First-principles data

## TiCa6O8 (No. 225)
DFT (r2SCAN) results
energy of a vacancy of O in a face: 6.18 eV